DFT results

## BaLa2Se3 (barium lanthanum selenide) [P-3m1]
SG4 results
electronic density of states near the Fermi level (within about 0.4 eV): 0.445 states/eV per atom

## intermetallic BaPtSn3 [I4mm], neutral platinum vacancy (V_Pt), 25 atoms/cell
DFT-HSE06 results
electronic density of states near the Fermi level (within about 0.4 eV): 0.318 states/eV per atom